Computed values

Calculations on InAl3As4 (I-42m) with Boltzmann equation in r2SCAN+rVV10 yield a κph anisotropy ratio (max/min, 300 K, r2SCAN-BTE) of 1.35, a minimum over directions of the lattice thermal conductivity κl at 300 K from r2SCAN Boltzmann transport of 19.15 W/m·K, a r2SCAN BTE mode-averaged phonon linewidth normalized by frequency at 300 K of 0.37 % and a direction-averaged lattice thermal conductivity κL at 300 K from dispersion-corrected r2SCAN of 23.6 W/m·K.
With DFT (r2SCAN), we obtain for LiSi5C5 (P3m1) a formation energy of -0.24 eV per atom.
With DFT (r2SCAN), we obtain for NpB4 (P4/mbm) a max. atomic moment of 3.31 Bohr magnetons, a saturation magnetization of 0.00 T, an abs((N_↑ − N_↓)/(N_↑ + N_↓)) at EF of 0.00 % and a magnetic energy difference ΔE = E_other − EFM (lowest-energy other order) of -158 meV per magnetic atom.
With DFT (r2SCAN), we obtain for Na3Ag2AuS3 (Cmcm) a static relative permittivity of 7.0.
With r2SCAN+rVV10, with independent particles, we obtain for Ag3GeS4 (I-42m) a k_film(193 nm) of 1.36 and a n_film(193 nm) of 2.30.
With Boltzmann equation in r2SCAN, we obtain for CaTi(BO3)2 (R-3) (temperature: 300) a mean phonon thermal conductivity at 300 K calculated with the r2SCAN functional of 8.9 W/m·K, a minimum over directions of the lattice thermal conductivity κl at 300 K from r2SCAN Boltzmann transport of 6.37 W/m·K, a κph anisotropy ratio (max/min, 300 K, r2SCAN-BTE) of 1.60, a r2SCAN BTE mode-averaged phonon linewidth normalized by frequency at 300 K of 1.52 % and a ratio of coherence conductivity κc to total lattice thermal conductivity κL at 300 K (BTE with the r2SCAN functional) of 4.32 %.
Calculations on Si3PON5 (P1) with DFT (r2SCAN) yield a fraction of the positive contribution to thermal expansion canceled by modes with negative Grüneisen parameters at 300 K (r2SCAN) of 29 %.
Calculations on Cd3O2Se (Cmcm) with r2SCAN with spin-orbit coupling yield an E_inv (r2SCAN, negative for inverted bands) of -0.01 eV.
With r2SCAN+rVV10, we obtain for NiGeS (Pca21) a mass density of 6.18 g/cc, an energy relative to the most stable decomposition products of 8 meV per atom and a crystal binding energy relative to isolated atoms of 4.45 eV per atom.
With DFT (r2SCAN), we obtain for TiMo2 (10-11) (P-3m1) an electron work function of 3.85 eV.
Calculations on MgNiO2 (Imma) with Boltzmann equation in r2SCAN+U (remark: without scattering by spins) yield a lattice thermal conductivity anisotropy κ_max/κ_min at 300 K (r2SCAN+U, BTE) of 1.07, a lattice thermal conductivity along the least conductive direction at 300 K (BTE, r2SCAN+U) of 36.20 W/m·K and a κl,avg at T = 300 K from r²SCAN+U of 37.8 W/m·K.
With isotropic Eliashberg theory in r2SCAN, we obtain for TiNb2C3 (I4/mmm) a Tc (iso. Eliashberg, r2SCAN) of 8.0 K.
With DFT (r2SCAN), we obtain for Ba3LaSi4 (Pmm2) (remark: the magnetic order is undecided) a max. atomic moment of 0.15 Bohr magnetons, a saturation magnetization of 0.03 T and an abs((N_↑ − N_↓)/(N_↑ + N_↓)) at EF of 18 %.
Experiment gives NaF (phase not stated) a band gap of 11.5 eV (approximate, exciton absorption not clearly separated, optical absorption). Calculations on NaF (Pm-3m) with hybrid DFT (HSE06) yield a calculated band-gap energy of 8.33 eV.
In experiments on Bi2TeSe2 (R-3m), the thermal conductivity is 1.45 W/(m K) (total, n-type). With Boltzmann equation in r2SCAN+rVV10, we obtain for tetradymite-type Bi2TeSe2 a ratio of coherence conductivity κc to total lattice thermal conductivity κL at 300 K (BTE with the r2SCAN functional) of 7.02 %, a κph anisotropy ratio (max/min, 300 K, r2SCAN-BTE) of 2.75, a minimum over directions of the lattice thermal conductivity κl at 300 K from r2SCAN Boltzmann transport of 0.79 W/m·K, a r2SCAN BTE mode-averaged phonon linewidth normalized by frequency at 300 K of 3.41 % and a mean κ_lat at T = 300 K obtained by solving the phonon Boltzmann equation with r2SCAN force constants of 1.71 W/m·K.
Calculations on Ag2ZnIn7 (0 0 1) (I4/mmm) with DFT (r2SCAN) yield a surface energy of 0.46 J/m2.
Calculations on Ga4BiSb3 (1 2 0) (Pmn2_1) with DFT (r2SCAN) yield a surface energy of 0.43 J/m2.
Calculations on CsRb3(SeH)2I2 (R-3m) with hybrid DFT (HSE06) yield a calculated smallest direct band-gap energy Eg,dir of 4.08 eV and a calculated band gap with SOC of 3.92 eV.
Calculations on Cs4Sn2Br3Cl9 (Cmm2) with DFT (r2SCAN) yield a mass density of 3.67 g/cc, an energy relative to the most stable decomposition products of 4 meV per atom and a crystal binding energy relative to isolated atoms of 3.09 eV per atom.
With DFT (r2SCAN), we obtain for Ba2GeP4 (I-42d) a cell volume per atom of 26.9 Å³/atom.
With hybrid DFT (HSE06), we obtain for Na4CaP14 (R-3) a formation energy of -0.36 eV per atom.
Calculations on Gd2W4O15 (P2_1/c) with DFT (r2SCAN) (remark: without LO-TO splitting) yield a highest optical phonon frequency at Γ of 1008 cm^-1.
With r2SCAN+rVV10, we obtain for the (041) surface of K2PdP2 (Cmcm) a surface energy of 0.41 J/m2.
With DFT (r2SCAN), we obtain for the (010) surface of BeB2CN4 (Pmn21) an ionization energy of 5.99 eV.